| Compound | Space group | System | Functional | Remark | Result |
|---|---|---|---|---|---|
| S8Sn3Ti | No. 156 | neutral S monovacancy (V_S) (site 1 of 8), simulation box of 48 atoms | rVV10 | doubtful: the moment doesn't fit the electron count, so bands are partly filled on this k-mesh | calculated widest DOS gap near the Fermi level E_F 0.564 eV; calculated energy of the lowest unoccupied state relative to the highest occupied state 0.000 eV |
| CdSn3Te4 | No. 123 | (110) surface, slab thickness = 9.3 Å | MACE-MPA-0 (machine-learned potential) | - | E_surf 0.21 J/m^2 |
| K5HBr4 | I4/mmm | (110) surface, 13.0 Å film | PBEsol | - | electron affinity χ 1.38 eV |
| ordered Hf0.25Zr0.5Ti1.25N | No. 25 | - | PBEsol | - | electronic DOS in a window of about ±0.4 eV centered on the Fermi energy 0.530 states/eV per atom |